{"compound": "Fe₅CoSe₆", "space_group": "P3̄m1", "system": "ε_[112̄0] = -0.75%, uniaxial", "method": "PET-OMat-S (machine-learned potential)", "atomic volume [Å3/atom]": 16.4}
{"compound": "MnCoPdNi", "space_group": "Pmmm", "method": "PET-OMat-S (machine-learned potential)", "atomic volume [Å3/atom]": 12.5}